First-principles data

## WSTe, sheet
HSE06 results
EA: 3.64 eV

## Sc$_2$InN$_3$ (space group Pmmm), zinc atom occupying an indium lattice site, substitution level 1/4
r2SCAN+rVV10 results
calculated largest energy gap near the Fermi level: 1.022 eV
calculated energy gap between occupied and unoccupied states: 0.000 eV